Compound & Space group & Case & Theory & Remark & Defect formation energy [eV] \\
\hline
Hf3Ta3NbC7 & P1 & neutral Hf vacancy (site 3 of 3), 28-atom cell, from the pure elements & DFT-HSE06 & doubtful: it includes the strain energy of another functional's geometry & 6.81 \\
tetragonal ordered W$_{0.5}$Mo$_{2.5}$Al & No. 115 & neutral Mo antisite on the Al site, 32-atom cell, from the pure elements & DFT-HSE06 & doubtful: it includes the strain energy of another functional's geometry & 1.99 \\
rhombohedral SnGe$_{12}$Si & No. 160 & neutral Ge vacancy (site 7 of 12), 42-atom cell, from the pure elements & DFT-PBEsol & doubtful: it relaxed to a cell whose proportions differ from the given one's by over 8% & 2.29 \\
BaZrP2 & R-3m & neutral Li interstitial, 28-atom cell, from the pure elements & r²SCAN+SOC & - & -0.21 \\
rhombohedral ordered SnS$_{0.75}$SeTe$_{0.25}$ & No. 160 & neutral Te antisite on the Sn site (next to 3 S and 3 Se), 24-atom cell, from the pure elements & PET-MAD-S 1.6 (machine-learned potential) & - & 1.41 \\
tetragonal Hf$_3$ZrTi$_2$N$_6$ & No. 123 & neutral Zr antisite on the Ti site, 48-atom cell, from the pure elements & rMS-RPBEl & doubtful: it includes the strain energy of another functional's geometry & -0.09 \\
hexagonal LaFe$_3$Ge$_2$ & No. 194 & neutral La antisite on the Fe site (7-fold site), 36-atom cell, from the pure elements & DFT-HSE06 & doubtful: it includes the strain energy of another functional's geometry & 2.94 \\
tetragonal Sr$_2$CuNi$_3$Sb$_4$ & No. 115 & neutral C interstitial defect, 30-atom cell, from the pure elements & r²SCAN+rVV10 & doubtful: it includes the strain energy of another functional's geometry & 2.57 \\
monoclinic GaAlS$_2$Se & No. 8 & neutral S vacancy (2-fold site), 30-atom cell, from the pure elements & r²SCAN+D3(BJ)-ATM & - & 2.31 \\
rhombohedral KScSeTe & No. 160 & neutral Te vacancy, 28-atom cell, from the pure elements & DFT-r2SCAN & - & 3.75 \\
monoclinic NiAuTe$_4$ & No. 10 & neutral Te vacancy (4-fold site), 24-atom cell, from the pure elements & DFT-r2SCAN & - & 0.61 \\
monoclinic ordered Sr$_{0.5}$Ca$_{0.5}$UO$_4$ & No. 10 & neutral O vacancy (site 3 of 4), 24-atom cell, from the pure elements & DFT-r2SCAN & - & 2.20 \\
monoclinic Ba$_2$SrReO$_6$ & No. 12 & neutral Ba vacancy, 30-atom cell, from the pure elements & DFT-PBEsol & - & 3.30 \\
monoclinic ordered Sn$_{0.375}$Ge$_{0.4375}$Si$_{0.1875}$ & No. 6 & neutral Sn vacancy (site 2 of 6), 32-atom cell, from the pure elements & DFT-r2SCAN & doubtful & 1.95 \\
orthorhombic ordered AlAs$_{0.5}$Sb$_{0.5}$ & No. 25 & neutral H interstitial defect, 48-atom cell, from the pure elements & r²SCAN+SOC & doubtful: it includes the strain energy of another functional's geometry & 1.37 \\
trigonal ordered Sn$_{0.125}$Ge$_{0.125}$Si$_{0.75}$ & No. 156 & neutral Ge vacancy, 32-atom cell, from the pure elements & optB88-vdW & doubtful: it includes the strain energy of another functional's geometry & 2.91 \\